DFT results

fluorite-type SnO2 (Fm-3m) was studied in HSE06, where its theoretical density equals 7.784 g cm⁻³, its mean NN distance equals 2.186 Å, its cell parameter a equals 5.048 Å and its average bond length from Sn to its 8 closest atoms equals 2.186 Å. In experiments on SnO2 (cassiterite, P42/mnm), the density is 7 g/cm³ (synthetic).